Simulation summary

Q: What does r2SCAN give for Mn3Al2Ge (C2/m, no. 12) (spin-restricted)?
A: The ρ is 6.61 g/cm³, the E_coh is 3.29 eV/atom and the total density of states (TDOS) at EF is 0.748 per eV per atom.

Q: What does r2SCAN+rVV10 give for SnGeSe2 (Pmc21)?
A: The ρ is 5.73 g/cm³, the energy relative to competing phases is 21 meV per atom and the E_coh is 3.57 eV/atom.

Q: What does r2SCAN give for LaIrGeSi2 (I4mm, no. 107)?
A: The ρ is 8.14 g/cm³, the energy relative to competing phases is -8 meV per atom, the E_coh is 5.72 eV/atom and the total density of states (TDOS) at EF is 0.28 per eV per atom.

Task: estimate the r2SCAN result for stannite Cu2ZnSiS4 (I-42m).
Answer: ρ 4.05 g/cm³, energy relative to competing phases -12 meV per atom and E_coh 3.89 eV/atom
When Cu2ZnSiS4 (wurtz-stannite, Pmn21) is measured, the density is 3.968 g/cm³ (300 K, X-ray).

Task: estimate the rev-vdW-DF2 result for Ba7Bi3O2 (I4/mmm, no. 139).
Answer: ρ 6.44 g/cm³, energy relative to competing phases 12 meV per atom and total density of states (TDOS) at EF 0.39 per eV per atom

Task: estimate the r2SCAN result for HoMgSn (I4/mmm).
Answer: ρ 6.79 g/cm³, energy relative to competing phases -69 meV per atom and total density of states (TDOS) at EF 0.32 per eV per atom

Task: estimate the r2SCAN+U result for MgTiV(PO4)3 (R3c, no. 161).
Answer: ρ 3.13 g/cm³ and energy relative to competing phases 9 meV per atom

Task: estimate the r2SCAN result for Fe6SiB2 (Immm, no. 71).
Answer: ρ 7.11 g/cm³, energy relative to competing phases 73 meV per atom, E_coh 5.19 eV/atom and total density of states (TDOS) at EF 0.62 per eV per atom

Task: estimate the r2SCAN+U result for BiCrO4F (P21/c).
Answer: ρ 5.77 g/cm³ and energy relative to competing phases -13 meV per atom

Q: What does r2SCAN+rVV10 give for Cd2Sn2SbP3 (C2, no. 5)?
A: The ρ is 5.16 g/cm³, the energy relative to competing phases is 25 meV per atom and the E_coh is 2.99 eV/atom.

Task: estimate the r2SCAN+U result for TiVO3 (R-3, no. 148).
Answer: ρ 4.65 g/cm³ and energy relative to competing phases -29 meV per atom

Task: estimate the r2SCAN result for K3SbS3 (P213, no. 198).
Answer: ρ 2.60 g/cm³, energy relative to competing phases -108 meV per atom and E_coh 3.16 eV/atom

Q: What does r2SCAN give for TaGa2 (Cmcm, no. 63)?
A: The ρ is 11.08 g/cm³, the energy relative to competing phases is 23 meV per atom, the E_coh is 4.78 eV/atom and the total density of states (TDOS) at EF is 0.32 per eV per atom.

Q: What does r2SCAN give for Sc2Cu2Zn15 (R-3m, no. 166)?
A: The ρ is 7.15 g/cm³, the energy relative to competing phases is 21 meV per atom, the E_coh is 2.19 eV/atom and the total density of states (TDOS) at EF is 0.36 per eV per atom.

Q: What does r2SCAN give for Zr6FeTe2 (P-62m)?
A: The ρ is 7.42 g/cm³, the energy relative to competing phases is -7 meV per atom, the E_coh is 5.36 eV/atom and the total density of states (TDOS) at EF is 0.61 per eV per atom.

Task: estimate the r2SCAN result for cubic SrMoO3 (Pm-3m).
Answer: ρ 6.07 g/cm³, energy relative to competing phases -7 meV per atom, E_coh 5.83 eV/atom and total density of states (TDOS) at EF 0.28 per eV per atom
As measured, it has a density of 6.12 g/cm³ (perovskite, from unit-cell volume).

Task: estimate the r2SCAN result for Na2ZrTe3 (C2/m).
Answer: ρ 4.78 g/cm³, energy relative to competing phases -46 meV per atom and E_coh 3.58 eV/atom

Q: What does r2SCAN give for HfZr2C2 (C2/c, no. 15)?
A: The ρ is 8.26 g/cm³, the energy relative to competing phases is 54 meV per atom, the E_coh is 7.45 eV/atom and the total density of states (TDOS) at EF is 0.45 per eV per atom.

Task: estimate the r2SCAN+rVV10 result for YCo2B2 (I4/mmm, no. 139).
Answer: ρ 6.51 g/cm³, energy relative to competing phases -46 meV per atom, E_coh 5.92 eV/atom and total density of states (TDOS) at EF 0.30 per eV per atom

Task: estimate the r2SCAN result for orthorhombic perovskite CdHfO3.
Answer: ρ 9.05 g/cm³, energy relative to competing phases 18 meV per atom and E_coh 5.96 eV/atom

Q: What does r2SCAN give for MnAl2Si (P42/mnm, no. 136)?
A: The ρ is 3.76 g/cm³, the energy relative to competing phases is 88 meV per atom and the E_coh is 3.93 eV/atom.

Q: What does r2SCAN give for Li5Mg2Ag5 (C2/m, no. 12)?
A: The ρ is 5.13 g/cm³, the energy relative to competing phases is 18 meV per atom, the E_coh is 2.30 eV/atom and the total density of states (TDOS) at EF is 0.32 per eV per atom.

Q: What does r2SCAN give for A-type Tm2SiO5?
A: The ρ is 7.67 g/cm³ and the energy relative to competing phases is 16 meV per atom.

Q: What does r2SCAN+rVV10 give for HgMoO4 (C2/c, no. 15)?
A: The ρ is 7.44 g/cm³, the energy relative to competing phases is -68 meV per atom and the E_coh is 4.64 eV/atom.